Simulation summary

Within PBE0-D3(BJ)/SMD//B3LYP-D4, OH⁻-induced Si–O bond scission in Si(CH3)(OH)2–OSiH3 (low-k OSG cluster model) in aqueous solution (2 added explicit waters, c(etchant) = 1 mol/L, along the associative path) (remark: this method missed its lab check) is found to have a Gibbs energy of the reactant complex relative to the separated reactants (25 °C) of -18.7 kJ/mol, a Gibbs energy of the first transition state relative to the separated reactants (Si-O forms, 25 °C) of 41.5 kJ/mol, a Gibbs energy of the intermediate relative to the separated reactants (adduct, 25 °C) of 22.2 kJ/mol, a Gibbs energy of the second transition state relative to the separated reactants (Si-O breaks, 25 °C) of 32.3 kJ/mol and a Gibbs energy of the product complex relative to the separated reactants (25 °C) of -28.1 kJ/mol.
the cleavage of the Ti–O bond by aqueous OH⁻ in the Ti(OH)3-OTi(OH)3 cluster model of TiO2 (hydrolytic pathway, 1 M etchant, 4 added explicit waters) was studied in LC-ωPBE-D3(BJ)/SMD//B3LYP-D4 (remark: this method missed its lab check; includes the metal's uptake of water; the metal may hold too few waters; forms with a further bridge, which can be much lower, were left out), where its Gibbs energy of the reactant complex relative to the separated reactants (25 °C) equals -43.7 kJ/mol, its Gibbs energy of the transition state relative to the separated reactants (Ti-O breaks, 25 °C) equals -5.7 kJ/mol and its Gibbs energy of the product complex relative to the separated reactants (25 °C) equals -15.1 kJ/mol.
the aqueous cleavage of the Ga-O bond of Ga(OH)2(H2O)-OSi(OH)3 (a cluster model of a silicate of Ga) by HCl (3 further explicit waters, etchant at 1 mol/L, its parts already together, a path on which the metal first binds the new group) was studied in ωB97M-V/C-PCM//B3LYP-D4 (remark: this method missed its lab check; includes the metal's uptake of water; the metal may hold too few waters; forms with a further bridge, which can be much lower, were left out), where its Gibbs energy of the reactant complex relative to the separated reactants (25 °C) equals -46.4 kJ/mol.
the aqueous cleavage of the Si-N bond of Si(NH2)3-NH2 (a cluster model of silicon nitride) by water (2 further explicit waters, in pure water, associative path) was studied in r2SCAN-D4/SMD//B3LYP-D4 (remark: this method missed its lab check), where its Gibbs energy of the reactant complex relative to the separated reactants (25 °C) equals 5.9 kJ/mol, its Gibbs energy of the first transition state relative to the separated reactants (Si-O forms, 25 °C) equals 67.9 kJ/mol, its Gibbs energy of the intermediate relative to the separated reactants (adduct, 25 °C) equals -13.6 kJ/mol, its Gibbs energy of the second transition state relative to the separated reactants (Si-N breaks, 25 °C) equals -9.0 kJ/mol and its Gibbs energy of the product complex relative to the separated reactants (25 °C) equals -61.3 kJ/mol.
the reaction of the SiGe model cluster Ge(OH)3-SiH3 with HF2⁻ and NH4⁺ in water that breaks the Ge–Si bond (extra explicit H2O: 3, etchant: 1 mol/L, preassociated, mechanism: associative) was studied in r2SCAN-D4/SMD//B3LYP-D4 (remark: this method missed its lab check), where its Gibbs energy of the reactant complex relative to the separated reactants (25 °C) equals 5.7 kJ/mol, its Gibbs energy of the first transition state relative to the separated reactants (Ge-F forms, 25 °C) equals 34.5 kJ/mol, its Gibbs energy of the intermediate relative to the separated reactants (adduct, 25 °C) equals 20.9 kJ/mol, its Gibbs energy of the second transition state relative to the separated reactants (Ge-Si breaks and 2 H transfers, 25 °C) equals 147.9 kJ/mol and its Gibbs energy of the product complex relative to the separated reactants (25 °C) equals 4.2 kJ/mol.
the aqueous cleavage of the Ge-Ge bond of GeH3-GeH3 (a cluster model of germanium) by OH⁻ with N(CH3)4⁺ (3 additional explicit water molecules, 1 M preassociated etchant, direct pathway without adduct formation) was studied in LC-ωPBE-D3(BJ)/SMD//B3LYP-D4 (remark: this method missed its lab check), where its Gibbs energy of the reactant complex relative to the separated reactants (25 °C) equals 20.7 kJ/mol, its Gibbs energy of the first transition state relative to the separated reactants (Ge-O forms, Ge-Ge breaks and H transfer, 25 °C) equals 104.0 kJ/mol, its Gibbs energy of the intermediate relative to the separated reactants (with the bond broken and a new group on the center, 25 °C) equals 86.5 kJ/mol and its Gibbs energy of the product complex relative to the separated reactants (25 °C) equals 27.4 kJ/mol.
the TiF3-NHTi(OH)3 + HCl reaction in water (Ti–N cleavage, cluster model of an oxidized Ti nitride surface) (extra explicit H2O: 3, etchant: 1 mol/L, preassociated, pathway: metal binds incoming ligand first) was studied in ωB97M-V/SMD//B3LYP-D4 (remark: this method missed its lab check; includes the metal's uptake of water; the metal may hold too few waters; forms with a further bridge, which can be much lower, were left out), where its Gibbs energy of the reactant complex relative to the separated reactants (25 °C) equals -96.4 kJ/mol, its Gibbs energy of the first transition state relative to the separated reactants (Ti-Cl forms, 25 °C) equals -67.1 kJ/mol, its Gibbs energy of the intermediate relative to the separated reactants (with the bond whole and a new group other than water on the metal, 25 °C) equals -96.2 kJ/mol, its Gibbs energy of the second transition state relative to the separated reactants (Ti-N breaks, 25 °C) equals -58.4 kJ/mol and its Gibbs energy of the product complex relative to the separated reactants (25 °C) equals -151.8 kJ/mol.
aqueous peracetic acid–HF oxidation of the Si–Si bond of SiF3–SiH3 as a molecular model of silicon (nonconcerted oxidation, 3 additional explicit H₂O, 1 M preformed etchant complex) was studied in PBE0-D3(BJ)/SMD//B3LYP-D4 (remark: this method missed its lab check), where its Gibbs energy of the reactant complex relative to the separated reactants (25 °C) equals 25.2 kJ/mol, its Gibbs energy of the first transition state relative to the separated reactants (Si-O forms and 3 H transfers, 25 °C) equals 29.8 kJ/mol, its Gibbs energy of the intermediate relative to the separated reactants (adduct, 25 °C) equals 24.1 kJ/mol, its Gibbs energy of the second transition state relative to the separated reactants (Si-O forms, Si-Si breaks and O-O breaks, 25 °C) equals 38.9 kJ/mol and its Gibbs energy of the product complex relative to the separated reactants (25 °C) equals -522.0 kJ/mol.
the reaction of the HF2⁻ ion with SiH(GeH3)(OH)-H (a cluster model of SiGe) in water that breaks the Si-H bond (3 added explicit waters, c(etchant) = 1 mol/L, along the associative path) was studied in ωB97M-V/SMD//B3LYP-D4 (remark: this method missed its lab check), where its Gibbs energy of the reactant complex relative to the separated reactants (25 °C) equals 20.1 kJ/mol, its Gibbs energy of the first transition state relative to the separated reactants (Si-F forms, 25 °C) equals 57.8 kJ/mol, its Gibbs energy of the intermediate relative to the separated reactants (adduct, 25 °C) equals 26.8 kJ/mol, its Gibbs energy of the second transition state relative to the separated reactants (Si-H breaks and H transfer, 25 °C) equals 55.3 kJ/mol and its Gibbs energy of the product complex relative to the separated reactants (25 °C) equals -90.2 kJ/mol.
NH4⁺-assisted cleavage by F⁻ of the Si–Ge bond in a Si(GeH3)3-GeH3 cluster representing SiGe in water (extra explicit H2O: 3, etchant: 1 mol/L, preassociated, mechanism: associative) was studied in PBE0-D3(BJ)/SMD//B3LYP-D4 (remark: this method missed its lab check), where its Gibbs energy of the reactant complex relative to the separated reactants (25 °C) equals 24.7 kJ/mol, its Gibbs energy of the first transition state relative to the separated reactants (Si-F forms, 25 °C) equals 82.7 kJ/mol, its Gibbs energy of the first intermediate relative to the separated reactants (adduct, 25 °C) equals 69.6 kJ/mol, its Gibbs energy of the second transition state relative to the separated reactants (Si-Ge breaks, 25 °C) equals 104.5 kJ/mol, its Gibbs energy of the second intermediate relative to the separated reactants (with the bond broken and a new group on the center, 25 °C) equals 96.2 kJ/mol and its Gibbs energy of the third transition state relative to the separated reactants (2 H transfers, 25 °C) equals 130.3 kJ/mol.
Within PBE0-D3(BJ)/SMD//B3LYP-D4, the aqueous cleavage of the In-N bond of In(OH)2(H2O)-NH2 (a cluster model of InN) by HCl (3 further explicit waters, etchant at 1 mol/L, its parts already together, a path on which the metal first binds the new group) (remark: this method missed its lab check; includes the metal's uptake of water; the metal may hold too few waters) is found to have a Gibbs energy of the reactant complex relative to the separated reactants (25 °C) of -49.1 kJ/mol, a Gibbs energy of the first transition state relative to the separated reactants (In-Cl forms, 25 °C) of -27.1 kJ/mol, a Gibbs energy of the intermediate relative to the separated reactants (with the bond whole and a new group other than water on the metal, 25 °C) of -71.2 kJ/mol, a Gibbs energy of the second transition state relative to the separated reactants (In-N breaks, 25 °C) of -23.4 kJ/mol and a Gibbs energy of the product complex relative to the separated reactants (25 °C) of -52.9 kJ/mol.
Within DLPNO-CCSD(T)/CBS//B3LYP-D4 plus ωB97M-V/SMD solvation, the aqueous oxidation of the Si-Si bond of SiF3-SiH2BH3⁻ (a cluster model of boron-doped silicon) by H2O2 (3 further explicit waters, etchant at 1 mol/L, multistep oxidation) (remark: this method missed its lab check) is found to have a Gibbs energy of the reactant complex relative to the separated reactants (25 °C) of 35.5 kJ/mol, a Gibbs energy of the intermediate relative to the separated reactants (adduct, 25 °C) of 72.1 kJ/mol, a Gibbs energy of the second transition state relative to the separated reactants (Si-O forms, Si-Si breaks, O-O breaks and H transfer, 25 °C) of 92.0 kJ/mol and a Gibbs energy of the product complex relative to the separated reactants (25 °C) of -506.2 kJ/mol.